Calculated properties

compound; symmetry; case; method; remark; result
tetragonal Pd₂AgSn; P4/mmm; neutral Heᵢ center, 32-atom host supercell, chemical potentials taken from the elemental phases; PBEsol; -; defect formation energy 2.90 eV
trigonal Ti₃WAl₂C₂; P3m1; Ag(Ti) center (site 2 of 3), 1-in-12 replacement; HSE06; -; substitution energy 4.39 eV
rhombohedral Ba₂La₂CoTe₂O₁₂; R3̄; neutral V(La) center, supercell of 38 atoms; r2SCAN+rVV10; doubtful: the run may have ended in a false, metastable or unconverged electronic or spin state; "net spin moment of the cell 9 μB; largest spin moment on one atom 3.094 μB"
tetragonal ordered Cs₀.₅Li₀.₅I; P4/nmm; -; PBEsol+D3(BJ); -; "calculated widest gap near the Fermi level 3.478 eV; calculated gap between filled and empty levels 3.478 eV"
monoclinic ScPdIn₂(110); C2/m; film 11.2 angstroms in thickness; HSE06; -; work function 3.89 eV
monoclinic La₄Co₂Sn₅; C2/m; -; HSEsol; -; volume 25.0 Å³ per atom
orthorhombic Ag₃AsS₄(100); Pmn2₁; film 15.5 angstroms in thickness; HISS; doubtful: it includes the strain energy of another functional's geometry; surface energy 0.27 J/m²
rhombohedral ordered Cd₀.₇₅Zn₀.₂₅S₀.₇₅Te₀.₂₅; R3m; Cl(Te) center, 1-in-4 replacement; r2SCAN; -; substitution energy -0.04 eV
tetragonal Tl₂HgSnTe₄(100); I4̄2m; film 12.6 angstroms in thickness; HISS+SOC; doubtful: it includes the strain energy of another functional's geometry; surface energy 0.14 J/m²
monoclinic YSc₄AlN₆(100); C2/m; film 9.5 angstroms in thickness; r2SCAN; doubtful: the cell's symmetry or starting geometry may have kept it from a lower structure; surface energy 2.74 J/m²
Ti2TaNbC4; I4/mmm; P substituting for C (next to 2 Nb, 2 Ta and 2 Ti), 1 in 16; MS1; -; density of states within about 0.4 eV of the Fermi level 0.277 states/eV per atom
V2AlC; -; (11-20) film, about 7 Å thick (on the ordered crystal's own axes), with In for the outermost Al; PBEsol; -; "mean distance to the nearest neighbour 2.133 Å; height between the outermost atoms 6.116 Å; distance from a replaced site to the nearest atom of the rest of the film 2.763 Å"